Calculated properties

Within r²SCAN with spin–orbit coupling, holes in In2WO6 (P42/mnm) is found to have a S (900 K, doping 1e+18 cm⁻³) of 749 μV/K, a S (900 K, doping 1e+19 cm⁻³) of 551 μV/K, a S (900 K, doping 1e+20 cm⁻³) of 355 μV/K and a S (900 K, doping 1e+21 cm⁻³) of 177 μV/K.
ZrRhSi (Pnma) was studied in r²SCAN, where its superconducting pairing gap equals 0.42 meV, its relative variation of the superconducting energy gap Δ equals 39 %, its London penetration depth λL equals 81 nm, its coherence length equals 100 nm, its renormalized Sommerfeld coefficient γ0(1 + λep) equals 6.5 mJ/(K² mol of formula units) and its total DOS at the Fermi level (both spins) equals 0.58 per eV per atom.